Q: What does PBEsol give for Cd3S2Se (Immm) (at p = 1.5 GPa) (remark: without LO-TO splitting)?
A: The highest zone-center phonon frequency is 244 cm⁻¹.